Task: estimate the vdW-DF-C09 result for tetragonal K$_2$Na$_2$OI$_2$ in I4/mmm (+3.6% biaxial strain in the (001) plane).
Answer: calculated band gap 1.5 eV

Task: estimate the r²SCAN0 result for tetragonal Ga$_2$AlAs$_3$ in P$\bar{4}$m2.
Answer: calculated band gap 2.6 eV

Q: What does HSE06@PBE give for wurtzite ZnS (-2% uniaxial strain along [11-20])?
A: The calculated band gap is 3.4 eV.
Experimentally, unstrained ZnS (2H, P63mc) has a band gap of 3.91 eV (2 K, gap at Gamma).

Task: estimate the HSE06@PBE result for rhombohedral Ag$_3$AsSe$_3$ in R3c.
Answer: calculated band gap 1.4 eV